Simulation summary

According to PBEsol on r²SCAN geometries, K in solid solution in zirconium diboride [P6/mmm, hexagonal] (rich limits set by the pure elements or spontaneous vacancies, ignoring other compounds) (remark: the same calculation in r2SCAN missed its lab check; may not be converged with the cell's size; this route is in doubt) has an activation energy for Zr-vacancy-mediated diffusion at equilibrium under Zr-rich conditions, referenced to the most stable site of 11.09 eV and an equilibrium activation energy Q for diffusion via Zr vacancies in the B-rich limit, measured from its lowest-energy site of 7.85 eV.
According to RPBE on r²SCAN geometries, Si in solid solution in zirconium carbide [Fm-3m, cubic] (rich limits set by the pure elements or spontaneous vacancies, ignoring other compounds) (remark: the same calculation in r2SCAN missed its lab check; this route is in doubt) has an activation energy for Zr-vacancy-mediated diffusion at equilibrium under Zr-rich conditions, referenced to the most stable site of 11.07 eV and an equilibrium activation energy Q for diffusion via Zr vacancies in the C-rich limit, measured from its lowest-energy site of 8.44 eV.
At the RPBE on r²SCAN geometries level, Co in solid solution in zirconium disilicide [Cmcm, orthorhombic] (rich limits set by the pure elements or spontaneous vacancies, ignoring other compounds) (remark: the same calculation in r2SCAN missed its lab check) shows an activation energy for Zr-vacancy-mediated diffusion at equilibrium under Zr-rich conditions, referenced to the most stable site of 9.61 eV, an equilibrium activation energy Q for diffusion via Si vacancies in the Zr-rich limit, measured from its lowest-energy site of 2.10 eV, an equilibrium activation energy Q for diffusion via Zr vacancies in the Si-rich limit, measured from its lowest-energy site of 6.29 eV and an activation energy for Si-vacancy-mediated diffusion at equilibrium under Si-rich conditions, referenced to the most stable site of 3.76 eV.